DFT results

According to r2SCAN+rVV10, the etch step (*Si)2(*SiH)SiF + HF(g) → (*Si)(*SiH)SiF2 + *SiH (HF breaking the Si-Si back bond; doped with As; As in place of a subsurface Si, two bonds from the site) on Si(100)-(2×1), with one H on each dimer atom (1.18 nm² cell) (remark: a state is metallic, and so sensitive to the k-mesh) has a μ$_{⊥}$(TS) − μ$_{⊥}$(initial surface) per cell, positive toward the vacuum of -0.09 e Å, a q$_{Hirshfeld}$(reacting F, TS) of -0.17 e and a q$_{Hirshfeld}$(reacting H, TS) of 0.02 e.

At the r2SCAN+rVV10 level, the etch step (*O)2(*S)SiF + HCl(g) → (*O)2SiClF + *SH (HCl breaking the Si-S back bond; S in place of one of the site's O neighbours) on hydroxylated α-cristobalite SiO$_{2}$(101) (4.9 OH/nm², single silanols) (1.63 nm² cell) shows a change in surface-normal dipole per cell with products adsorbed vs. the pre-reaction surface (outward positive) of 0.04 e Å.